Simulation summary

TASK on r²SCAN geometries predicts that 4H-SiC (space group P6₃mc) in which Sb replaces 2.78% of the C atoms (1.3×10²¹ cm⁻³) (ordered neutral h-site dopants, 4 Si neighbors, undoped-host lattice (r2SCAN), site sym. 3m, w/o SOC) (remark: not checked against measurements; another form is close in energy, and other methods may prefer it; the valence band edge is ill-defined) has a shift on doping of the lowest level into which the valence band edge splits of -0.270 eV, a spectral weight of the lowest level into which the valence band edge splits of 60 %, a shift on doping of the second-lowest level into which the valence band edge splits of 0.705 eV and a spectral weight of the second-lowest level into which the valence band edge splits of 34 %.